[GGA-PBEsol] CuPt-ordered Ga0.5Al0.5As, +1.5% uniaxial strain along [0001], other dimensions held: mean electron effective mass = 0.05 electron masses
[GFN1-xTB (tight binding)] MoReS8W2 in P3m1, trigonal, at 8 GPa: volume = 15.6 Å³ per atom
[MACE-MPA-0 (machine-learned potential)] LaO2TeTi in P4/mmm, tetragonal: lowest optical phonon at the zone centre (negative if imaginary) = -427.2 cm⁻¹
[GGA-PBEsol] ordered MgS0.2Te0.8 in R3m, rhombohedral: mean electron effective mass = 0.22 electron masses
[GGA-PBEsol] Al6MoNb in C2/m, monoclinic, at 8 GPa: lattice constant a = 9.084 Å, lattice constant b = 3.774 Å, lattice constant c = 7.403 Å, density = 5.027 g/cm³, mean distance to the nearest neighbour = 2.632 Å
[GLLB-SC] Ge2Si3Sn in P3m1, trigonal: hole mass (harmonic mean over directions) = 0.149 m_e
[GGA-PBE] CuPt-ordered GaP0.5As0.5: volume = 22.6 Å³ per atom
[PBE+D3(BJ)] CuPt-ordered In0.5Ga0.5As (remark: doubtful: it includes the strain energy of another functional's geometry): energy relative to the Cm structure = 1.86 meV/atom